Calculations on the InSe(0001) [P$\bar{6}$m2]/Bi$_2$O$_2$S(021) heterointerface with r2SCAN+rVV10 with HSE06 band edges yield a valence band offset (InSe relative to Bi$_2$O$_2$S) of -0.28 eV.
Calculations on F-43m AlAs(110) on P-4m2 InGaAs2(100) [zincblende (110)], fit 2 with HSE06 (remark: not checked against measurements) yield a valence band offset (AlAs relative to InGaAs$_2$) of -0.75 eV and a conduction band offset (AlAs relative to InGaAs$_2$) of 0.64 eV.
With r2SCAN+rVV10 with HSE06 band edges, we obtain for the BaBiO$_3$(001)/Rb$_2$Te(111) heterointerface a valence band offset (BaBiO$_3$ relative to Rb$_2$Te) of 0.49 eV and a conduction band offset (BaBiO$_3$ relative to Rb$_2$Te) of -1.44 eV.
Calculations on the cubic ZrO$_2$(110)/HfS$_3$(001) heterointerface with r2SCAN+rVV10 with HSE06 band edges yield a valence band offset (ZrO$_2$ relative to HfS$_3$) of 0.59 eV and a conduction band offset (ZrO$_2$ relative to HfS$_3$) of 3.65 eV.
Calculations on the AgInS$_2$(110)/GaAs(110) heterointerface with HSE06 (remark: not checked against measurements) yield a valence band offset (AgInS$_2$ relative to GaAs) of -0.91 eV and a conduction band offset (AgInS$_2$ relative to GaAs) of -0.79 eV.
Calculations on Fm-3m AgCl(100) on P4/nmm LaOF(001) with r2SCAN+rVV10 with HSE06 band edges yield a valence band offset (AgCl relative to LaOF) of 0.51 eV and a conduction band offset (AgCl relative to LaOF) of -3.52 eV.
Calculations on the BaF$_2$(110)/DyNiSb(110) heterointerface with r2SCAN+rVV10 with HSE06 band edges (remark: 4f levels left out) yield a valence band offset (BaF$_2$ relative to DyNiSb) of -5.72 eV and a conduction band offset (BaF$_2$ relative to DyNiSb) of 2.68 eV.
Calculations on Cmcm Al2TiO5(010) on P-4m2 AlInP2(100) [zincblende (110)] with r2SCAN+rVV10 with HSE06 band edges yield a valence band offset (Al$_2$TiO$_5$ relative to AlInP$_2$) of -2.67 eV and a conduction band offset (Al$_2$TiO$_5$ relative to AlInP$_2$) of -0.14 eV.
Calculations on the PbS(100)/MgO(100) heterointerface with r2SCAN+rVV10 with HSE06 band edges yield a valence band offset (PbS relative to MgO) of 1.74 eV.
Calculations on the Ga$_2$AsP(112) [zincblende (110)]/ZnSiAs$_2$(110) heterointerface, coincidence cell 2 with r2SCAN+rVV10 with dielectric-dependent hybrid r2SCAN band edges (remark: not checked against measurements) yield a valence band offset (Ga$_2$AsP relative to ZnSiAs$_2$) of -0.06 eV and a conduction band offset (Ga$_2$AsP relative to ZnSiAs$_2$) of 0.01 eV.
Calculations on the Ge$_2$Sb$_2$Te$_5$(0001)/Se(10$\bar{1}$0) heterointerface with r2SCAN+rVV10 with HSE06 band edges yield a valence band offset (Ge$_2$Sb$_2$Te$_5$ relative to Se) of 0.57 eV and a conduction band offset (Ge$_2$Sb$_2$Te$_5$ relative to Se) of -0.67 eV.
With r2SCAN+rVV10 with HSE06 band edges, we obtain for the Cu$_2$HgGeS$_4$(001)/Cu$_2$ZnGeSe$_4$(001) heterointerface a valence band offset (Cu$_2$HgGeS$_4$ relative to Cu$_2$ZnGeSe$_4$) of -0.38 eV and a conduction band offset (Cu$_2$HgGeS$_4$ relative to Cu$_2$ZnGeSe$_4$) of -0.09 eV.
With r2SCAN+rVV10 with HSE06 band edges, we obtain for the CaF$_2$(110)/Ca$_3$AsN(100) heterointerface a valence band offset (CaF$_2$ relative to Ca$_3$AsN) of -6.42 eV and a conduction band offset (CaF$_2$ relative to Ca$_3$AsN) of 1.44 eV.
With r2SCAN+rVV10 with HSE06 band edges, we obtain for the Si(111)/BaF$_2$(111) heterointerface a valence band offset (Si relative to BaF$_2$) of 6.31 eV and a conduction band offset (Si relative to BaF$_2$) of -1.41 eV.
With r2SCAN+rVV10 with HSE06 band edges, we obtain for P-3m1 SrZn2As2(10-11) on Fm-3m MgO(100) a valence band offset (SrZn$_2$As$_2$ relative to MgO) of 3.18 eV and a conduction band offset (SrZn$_2$As$_2$ relative to MgO) of -2.43 eV.
Calculations on the AuI(001)/SrHBr(001) heterointerface with r2SCAN+rVV10 with HSE06 band edges yield a valence band offset (AuI relative to SrHBr) of 1.25 eV and a conduction band offset (AuI relative to SrHBr) of -1.42 eV.
With r2SCAN+rVV10 with HSE06 band edges, we obtain for P43212 ZnP2(001) on Ama2 Sr2GeSe4(010) a valence band offset (ZnP$_2$ relative to Sr$_2$GeSe$_4$) of 0.45 eV and a conduction band offset (ZnP$_2$ relative to Sr$_2$GeSe$_4$) of -0.05 eV.
Calculations on Cmcm Ta3N5(110) on Cmc21 Bi2GeO5(100) with r2SCAN+rVV10 with HSE06 band edges yield a valence band offset (Ta$_3$N$_5$ relative to Bi$_2$GeO$_5$) of 1.55 eV.
With r2SCAN+rVV10 with HSE06 band edges, we obtain for the tetragonal BaTiO$_3$(100)/hexagonal CdS(10$\bar{1}$0) heterointerface a valence band offset (BaTiO$_3$ relative to CdS) of -1.44 eV and a conduction band offset (BaTiO$_3$ relative to CdS) of -0.35 eV.
Calculations on I41/amd ZrSiO4(100) on Cccm SrGa2Te4(010) with r2SCAN+rVV10 with HSE06 band edges yield a valence band offset (ZrSiO$_4$ relative to SrGa$_2$Te$_4$) of -4.10 eV and a conduction band offset (ZrSiO$_4$ relative to SrGa$_2$Te$_4$) of 1.54 eV.
With r2SCAN+rVV10 with HSE06 band edges, we obtain for the tetragonal PbTiO$_3$(100)/WS$_2$(0001) heterointerface a valence band offset (PbTiO$_3$ relative to WS$_2$) of -0.46 eV and a conduction band offset (PbTiO$_3$ relative to WS$_2$) of 0.90 eV.
Calculations on F-43m AlAs(111)A on P-3m1 La2O2S(0001) with r2SCAN+rVV10 with HSE06 band edges yield a valence band offset (AlAs relative to La$_2$O$_2$S) of 2.46 eV and a conduction band offset (AlAs relative to La$_2$O$_2$S) of 0.35 eV.
With r2SCAN+rVV10 with HSE06 band edges, we obtain for Ia-3 La2O3(110) on Pn-3m SiC2N4(110) a valence band offset (La$_2$O$_3$ relative to SiC$_2$N$_4$) of 0.98 eV and a conduction band offset (La$_2$O$_3$ relative to SiC$_2$N$_4$) of 0.32 eV.
With r2SCAN+rVV10 with HSE06 band edges, we obtain for Fm-3m CdO(100) on R-3m La2GeI2(0001) a valence band offset (CdO relative to La$_2$GeI$_2$) of -0.49 eV and a conduction band offset (CdO relative to La$_2$GeI$_2$) of -0.24 eV.
With r2SCAN+rVV10, we obtain for I-42d CuAlTe2(103) on I-42d AgAlSe2(103), fit 3 (remark: not checked against measurements) a valence band offset (CuAlTe$_2$ relative to AgAlSe$_2$) of 1.08 eV and a conduction band offset (CuAlTe$_2$ relative to AgAlSe$_2$) of 0.87 eV.
With r2SCAN+rVV10 with HSE06 band edges, we obtain for Fd-3m MgAl2O4(110) on Fddd Ag2SeO4(011) a valence band offset (MgAl$_2$O$_4$ relative to Ag$_2$SeO$_4$) of -0.45 eV and a conduction band offset (MgAl$_2$O$_4$ relative to Ag$_2$SeO$_4$) of 4.78 eV.
With r2SCAN+rVV10 with HSE06 band edges, we obtain for P4/nmm SmSF(001) on R-3 CaSnF6(11-20) (remark: 4f levels left out) a valence band offset (SmSF relative to CaSnF$_6$) of 3.77 eV and a conduction band offset (SmSF relative to CaSnF$_6$) of -2.16 eV.
Calculations on R-3m Cs2O(10-14) on Pnnm RuP2(101) with r2SCAN+rVV10 with HSE06 band edges yield a valence band offset (Cs$_2$O relative to RuP$_2$) of -1.85 eV and a conduction band offset (Cs$_2$O relative to RuP$_2$) of -0.63 eV.
With r2SCAN+rVV10 with HSE06 band edges, we obtain for the cubic GeTe(100)/ZnF$_2$(100) heterointerface a valence band offset (GeTe relative to ZnF$_2$) of 5.79 eV and a conduction band offset (GeTe relative to ZnF$_2$) of -0.08 eV.
With r2SCAN+rVV10 with HSE06 band edges, we obtain for F-43m GaSb(100) on I-42d ZnSnAs2(100), fit 3 (remark: not checked against measurements) a valence band offset (GaSb relative to ZnSnAs$_2$) of 0.32 eV and a conduction band offset (GaSb relative to ZnSnAs$_2$) of 0.30 eV.
Calculations on the cubic GeTe(100)/SnSe(010) [Cmcm] heterointerface with r2SCAN+rVV10 with HSE06 band edges yield a valence band offset (GeTe relative to SnSe) of 0.49 eV and a conduction band offset (GeTe relative to SnSe) of 0.28 eV.
With r2SCAN+rVV10, we obtain for P-4m2 AlGaAs2(100) [zincblende (110)] on I-42d CuGaSe2(110) (remark: not checked against measurements) a valence band offset (AlGaAs$_2$ relative to CuGaSe$_2$) of -0.15 eV and a conduction band offset (AlGaAs$_2$ relative to CuGaSe$_2$) of 0.65 eV.